Compound, Space group, Case, Theory, Relative volume variation [%]
HfZrN₂O, I4mm, at 9 gigapascals, r²SCAN, -4.957
MgZnO₂, P4/nmm, at 4 gigapascals, r²SCAN, -2.079
Al₃NP₂, P6₃mc, at 5 gigapascals, HSE06, -4.227
PdFeOTe, P4/nmm, at 4.5 GPa, PBEsol, -3.730